Simulation summary

B3LYP-D4/C-PCM run on the second intermediate in the aqueous cleavage of the Ge-Ge bond of Ge(OH)3-GeH3 (a cluster model of germanium) by NH2O⁻, 3 further explicit waters, etchant at 1 mol/L, associative path; at this point: with the bond broken and a new group on the center finished: Ge-Ge distance (bond to the leaving group) = 4.136 Å
DFT-PBEsol run on OH-covered monoclinic HfO2(-111) (2.3 terminal OH nm⁻², 2.3 bridging OH nm⁻²), band of the antisymmetric stretch of H bonded to Hf and Si (mixed with the symmetric stretch of H bonded to Hf and Si; the higher in wavenumber of 2 such; one mode per cell) at the reacting site after the step O-H* + SiH3(NSi2H6) → O-SiH3* + disilazane, 1.3 nm² supercell (remark: not checked against measurements; the product may have lower forms) finished: infrared intensity (per cell, field normal to the surface) = 34 km/mol